Simulation summary

Compound & Space group & Case & Theory & Remark & Result & experiment \\
\hline
3R-MoS2 & - & under biaxial strain of +1.5% in the (0001) plane & PBE+D3(BJ) & - & lowest zone-centre optic mode frequency (negative when imaginary) 282.3 1/cm & - \\
Hf3TiW8 & R3m, #160 & - & DFT (PBE) & - & volume per atom 18.2 Å³/atom & - \\
GeSnI4 & - & ultrathin sheet & DFT (PBEsol) & - & computed smallest valence-to-conduction band gap at the same k-point 2.313 eV & - \\
TiSi & Cmmm, #65 & under biaxial strain of -3% in the (001) plane & DFT (PBEsol) & - & volume per atom 13.6 Å³/atom & - \\
Sr2ZrPbO6 & P4/mmm, #123 & - & DFT (PBEsol) & - & volume per atom 14.6 Å³/atom & - \\
Hf2SnO6 & P-3m1 & - & r²SCAN+rVV10 & doubtful: it includes the strain energy of another functional's geometry & enthalpy of formation -3.20 eV per atom & - \\
lonsdaleite-type Sn & - & - & DFT (PBEsol) & - & lowest zone-centre optic mode frequency (negative when imaginary) 24.98 1/cm & - \\
Y3Sc3InN7 & R3m, #160 & under biaxial strain of -0.75% in the (0001) plane & DFT (PBEsol) & - & volume per atom 12.6 Å³/atom & - \\
4H diamond (C) & P63/mmc & - & DFT (PBE) & - & computed smallest valence-to-conduction band gap at the same k-point 5.289 eV & C (diamond, Fd-3m): smallest direct gap 7.02 eV (single crystal, 295 K, type IIb, optical) \\
LiCaP & P-62m, #189 & - & PET-OMat-S (machine-learned potential) & without LO-TO splitting & ω_max(Γ) 383 1/cm & - \\
HfZrO4 & Cmmm, #65 & - & DFT-LDA & - & computed smallest valence-to-conduction band gap at the same k-point 3.559 eV & - \\
EuBF4Cl & Pmn2_1, #31 & - & PBE+U & - & lattice parameter along the a axis 5.164 Å; b 9.034 Å; cell length c 4.595 Å & - \\
ScInAlN3 & P3m1 & -4.5% uniaxial strain along [1-100] & MS2 & - & computed energy gap 1.80 eV & - \\
V6O7F5 & Amm2 & Amm2 order with 43% unlike pairs & DFT (PBEsol) & - & volume per atom 10.5 Å³/atom & - \\
In3GaN4 & P6_3mc, #186 & under biaxial strain of +1% in the (10-10) plane & HSE06@PBE & - & computed smallest valence-to-conduction band gap at the same k-point 1.048 eV & - \\
Ge2Sc2S2Te3 & Cm, #8 & pressure: 6 GPa & WC & - & volume per atom 23.0 Å³/atom & - \\